Formula & Symmetry & System & Method & Remark & E$_{f}$ [eV] \\
\hline
MgLa2YO & P4/mmm & neutral La-on-Mg antisite, 40-atom cell, from the pure elements & HSE06 & doubtful: it includes the strain energy of another functional's geometry & 0.97 \\